When BaRa2PbF8 in P4/mmm is calculated with TASK, the mean electron effective mass is 1.47 electron masses. We ran r2SCAN meta-GGA on orthorhombic YPb2 in No. 63 ((100) plane strained biaxially by +1.5%, remaining dimensions unchanged) (remark: without LO-TO splitting) and found that its highest zone-center phonon frequency is 143 cm⁻¹. When tetragonal Ti5Co in No. 123 is calculated with revTPSS, the calculated band gap is 0.00 eV. When tetragonal PtNiCu2 in No. 139 is calculated with r2SCAN+rVV10, the resistivity times mean free path, ρλ (along c) is 9.691 10⁻¹⁶ Ω m² and the energy relative to the P4/mmm structure is 5.12 meV/atom.